First-principles data

crystal; symmetry; system; theory; remark; result
C18H4Cl4N4S4; P-1; 1.5 GPa; DD-r2SCANH; doubtful: the k-mesh, or the interpolation on it, may be too coarse; calculated E_gap 2.13 eV
SrCa3Ru2Ga2; Cm; -; SG4; -; density of states within about 0.4 eV of the Fermi energy 0.681 states/eV per atom
C1 Cl3 F3 Sn1; C2/m; -; HSE06+D3; -; "ρ_calc 2.452 g/cm^3; average nearest-neighbour interatomic distance 1.807 angstrom; length of lattice vector a 12.75 angstrom; b-axis lattice constant 9.269 angstrom; lattice constant c 6.743 angstrom; angle between the a and c axes of the conventional cell 91.13 degrees"
Ga1 P2 Zr6; P-62m; -; hybrid DFT (HSE06); -; volume 19.2 Å3/atom
ordered Zr0.75Ti0.25Se2; Cmmm; -; DFT (PBEsol); -; volume 24.9 Å3/atom
Mg1 S3 Te1 Zn3; P3m1; +4.5% [0001]/[1-100] shear strain; DFT (PBEsol); -; electron effective mass m* 0.16 m₀
C3H20N4Se10; Fmm2; -; DD-r2SCANH; -; calculated E_gap 2.84 eV
Cd1 Mo1 Zr2; P4/mmm; -; hybrid DFT (HSE06); doubtful: it includes the strain energy of another functional's geometry; enthalpy of formation -0.12 eV atom⁻¹
ordered Zr0.5Ti0.5S; Pmma; -; DFT (r2SCAN); -; enthalpy of formation -1.65 eV atom⁻¹
Nb2 Si4 Ta1 V1; Pmmm; 12 GPa; SevenNet-l3i5 (machine-learned potential); doubtful: it relaxed to a cell whose proportions differ from the given one's by over 8%; volume 14.4 Å3/atom
Be1 Pb1 Se4 Zn2; P3m1; -; MACE-MPA-0 (machine-learned potential); -; softest optical mode frequency at q = 0 (negative if unstable) 16.06 1/cm
Te1 Ti7; Fm-3m; 6 GPa; LDA (VWN); -; density of states within about 0.2 eV of the Fermi energy 1.336 states/eV per atom